DFT results

* α-quartz SiO2, B_Si, charge -1, C2 symmetry: r2SCAN meta-GGA interatomic distance d_B–O from the defect B, averaged over 4 adjacent O atoms 1.472 Å, total magnetic moment (spin contribution) 0 μB